DFT results

| crystal | space group | system | theory | remark | result |
|---|---|---|---|---|---|
| clean, distorted cubic TaN(100) surface | - | C atom (bonded to N and 3 C; one of 2 alike) of intact adsorbed SiH2(NHtBu)2, areal coverage of 0.65 per square nanometer | r2SCAN on r2SCAN+rVV10 geometries | the thin slab distorts; the surface is metastable, as it has a lower form; the hole is probably overscreened in this small cell | Bader charge of C (with the core hole, counting its charge) -0.70 e; adsorbate's gain of Bader electrons with the core hole (which overstates the charge transfer) 0.43 |
| 4H-silicon carbide | P6$_3$mc, No. 186 | carbon antisite on the silicon site paired with an aluminum dopant on a silicon site, 4H polytype, charge -1, on the Si site with 4 C at 1.88 to 1.89 Å, atom: C with 4 C at 1.63 to 1.69 Å, part of the defect | DFT-r2SCAN | - | Bader charge of C (ground state) 0.09 e |
| α-cristobalite SiO2(101) with 4.9 single silanols per nm² | - | C atom (in C2H6NSb; bonded to 3 H and N; one of 2 alike) of the adsorbed product of the step O-Sb(NMe2)2* + H → O-Sb(NMe2)* + HNMe2 (earlier: Sb(NMe2)3 binds at O-H and loses NMe2 as HNMe2), coverage 0.61 per nm² | r2SCAN on r2SCAN+rVV10 geometries | the product may have lower forms | Bader charge of C (ground state) 0.38 e; range of the initial-state C 1s shifts over the like atoms (highest less lowest) 0.05 eV |
| clean Si(111) 2×2, adatom/rest-atom reconstructed | - | C atom (bonded to 3 H and C) of intact adsorbed acetic acid, areal coverage of 0.65 per square nanometer | r2SCAN on r2SCAN+rVV10 geometries | the real surface's full reconstruction is left out; at best metastable, as a reacted form is lower; a bond of the surface opens | Bader charge of C (ground state) 0.00 e; Bader charge of C (with the core hole, counting its charge) -1.13 e; adsorbate's gain of Bader electrons with the core hole (which overstates the charge transfer) 0.25 |
| Ir(111), with a quarter layer of O in fcc hollows (2×2) | - | C atom (bonded to 2 H, N and C) of intact adsorbed HNEtMe, coverage 0.98 per nm² | r2SCAN on r2SCAN+rVV10 geometries | - | Bader charge of C (ground state) 0.27 e; Bader charge of C (with the core hole, counting its charge) -0.79 e; adsorbate's gain of Bader electrons with the core hole (which overstates the charge transfer) 0.35 |
| (111) surface of TiN with a full NH overlayer where the next nitrogen layer would lie | - | C atom (bonded to O and 2 C, and to Ti of the surface) of intact adsorbed hexafluoroacetylacetone (enol), areal coverage of 1.08 per square nanometer | r2SCAN on r2SCAN+rVV10 geometries | an idealized termination; a bond of the surface opens | Bader charge of C (ground state) 0.41 e; Bader charge of C (with the core hole, counting its charge) -0.60 e; adsorbate's gain of Bader electrons with the core hole (which overstates the charge transfer) 0.51 |
| hydroxyl-covered monoclinic ZrO$_2$(-111) with a bridging OH density of 4.5 × 10¹⁴ cm⁻² | - | C atom (bonded to 4 C) of intact adsorbed dicobalt hexacarbonyl tert-butylacetylene, areal coverage of 0.75 per square nanometer | r2SCAN on r2SCAN+rVV10 geometries | at best metastable, as a reacted form is lower | Bader charge of C (ground state) 0.14 e |
| Ru(0001), with a quarter layer of O in hcp hollows (2×2) | - | C atom (in C12H9Co2O6; bonded to O and Co, and to 3 Ru of the surface; one of 2 alike) of reacted dicobalt hexacarbonyl tert-butylacetylene (split into C12H9Co2O6 (on O and Ru) and H (on Ru)), coverage 0.57 per nm² | r2SCAN on r2SCAN+rVV10 geometries | other products may be lower | Bader charge of C (ground state) 0.52 e; Bader charge of C (with the core hole, counting its charge) -0.20 e; adsorbate's gain of Bader electrons with the core hole (which overstates the charge transfer) 1.10; range of the initial-state C 1s shifts over the like atoms (highest less lowest) 0.10 eV |
| unpassivated germanium (100) in the p(2×2) tilted-dimer structure | - | C atom (in C2H5; bonded to 2 H and C, and to Ge of the surface; one of 2 alike) of the adsorbed product of the step ZnEt* → Zn* + Et* (earlier: ZnEt2 dissociates at its bond to Et), areal coverage of 0.78 per square nanometer | r2SCAN on r2SCAN+rVV10 geometries | the product may have lower forms | Bader charge of C (ground state) -0.31 e; Bader charge of C (with the core hole, counting its charge) -1.16 e; adsorbate's gain of Bader electrons with the core hole (which overstates the charge transfer) 0.46; range of the initial-state C 1s shifts over the like atoms (highest less lowest) 0.12 eV |
| amorphous Al2O3 with 7.2 OH per nm² | - | C atom (in a molecule with no bond to the surface; bonded to H, N and 2 C; one of 2 alike) of intact adsorbed SiH3(NiPr2), coverage 0.90 per nm² | r2SCAN on r2SCAN+rVV10 geometries | one small patch, and a learned potential made the glass; the surface is metastable, as it has a lower form | Bader charge of C (ground state) 0.34 e; Bader charge of C (with the core hole, counting its charge) -0.73 e; adsorbate's gain of Bader electrons with the core hole (which overstates the charge transfer) 0.07; range of the initial-state C 1s shifts over the like atoms (highest less lowest) 0.05 eV |
| amino-functionalized (001) facet of monoclinic-phase HfO$_2$, carrying 3.8 NH$_2$ bridges and 3.8 OH bridges per nm² | - | C atom (in C5HF6O2; bonded to 3 F and C; one of 2 alike) of reacted hexafluoroacetylacetone (enol) (split into C5HF6O2 (on Hf) and H (on O)), areal coverage of 0.95 per square nanometer | r2SCAN on r2SCAN+rVV10 geometries | the surface is metastable, as it has a lower form; other products may be lower; less sure, as electrons probably drifted into a level that the hole pulls down | Bader charge of C (with the core hole, counting its charge) 0.91 e; adsorbate's gain of Bader electrons with the core hole (which overstates the charge transfer) 0.11 |
| (0001) face of wurtzite-structure ZnO after hydroxylation, carrying 5.6 OH bridges per nm² | - | C atom (in C2H5; bonded to 3 H and C) of reacted GaEt3 (split into C4H10Ga (on O) and C2H5 (on Zn)), areal coverage of 0.92 per square nanometer | r2SCAN on r2SCAN+rVV10 geometries | the slab has an unscreened polarization field; other products may be lower | Bader charge of C (ground state) 0.03 e; Bader charge of C (with the core hole, counting its charge) -1.09 e; adsorbate's gain of Bader electrons with the core hole (which overstates the charge transfer) 0.21 |